DFT results

[transition-state theory on HSE06-D3(BJ)//r2SCAN+rVV10] α-cristobalite SiO2(101) with 4.9 F per nm², etch step (*O)3SiF + CHF3(g) → (*O)2SiF2 + *OCHF2 (CHF3 breaking the Si-O back bond), 1.63 nm² cell (remark: r2SCAN+rVV10 missed its lab check on barriers): base-10 logarithm of the reaction rate in s⁻¹ per unoccupied site, starting from the gaseous reactant at 1 Torr and 25 °C = -47.1, base-10 logarithm of the reaction rate in s⁻¹ per unoccupied site, starting from the gaseous reactant at 1 Torr and 250 °C = -26.0, base-10 logarithm of the reaction rate in s⁻¹ per unoccupied site, starting from the gaseous reactant at 1 Torr and 600 °C = -14.6, log10(k/s⁻¹) for barrier crossing from the adsorbed state at 25 °C = -39.3, log10(k/s⁻¹) for barrier crossing from the adsorbed state at 250 °C = -17.4
[transition-state theory on rev-vdW-DF2//r2SCAN+rVV10] otherwise H-covered Si(001)-2×1 with rebonded SB steps, reaction SiF4(g) → SiF3* + F* (dissociative adsorption) at two neighbouring rebonded atoms at a step's foot (bare Si and bare Si), 4.73 nm² cell (remark: r2SCAN+rVV10 missed its lab check on barriers): log₁₀ of the rate of crossing the barrier from the gas, per free site, in s⁻¹, at p = 1 Torr and T = 400 °C = 2.2, log₁₀ of the rate of crossing the barrier from the gas, per free site, in s⁻¹, at p = 1 Torr and T = 600 °C = 2.3, log₁₀ of the rate of crossing the barrier from the gas, per free site, in s⁻¹, at p = 1 Torr and T = 800 °C = 2.4, log₁₀ of the rate of crossing the barrier from the gas, per free site, in s⁻¹, at p = 1 Torr and T = 1000 °C = 2.5
[transition-state theory on rev-vdW-DF2//r2SCAN+rVV10] H-terminated Si(001)-(2×1), reaction Ge2H6(g) + H* → GeH3* + GeH4(g) (exchange with a surface group; the molecule's Ge atom gives one of its own H atoms to the leaving group, and takes the surface's) at a surface Ge atom next to Si, 2.36 nm² supercell (remark: not checked against measurements): log₁₀ of the rate of crossing the barrier from the gas, per free site, in s⁻¹, at p = 1 Torr and T = 400 °C = -5.2, log₁₀ of the rate of crossing the barrier from the gas, per free site, in s⁻¹, at p = 1 Torr and T = 600 °C = -3.2, log₁₀ of the rate of crossing the barrier from the gas, per free site, in s⁻¹, at p = 1 Torr and T = 800 °C = -1.9, log₁₀ of the rate of crossing the barrier from the gas, per free site, in s⁻¹, at p = 1 Torr and T = 1000 °C = -1.0, log10(k/s⁻¹) from the adsorbed state at 400 °C = 3.5, log10(k/s⁻¹) from the adsorbed state at 600 °C = 5.9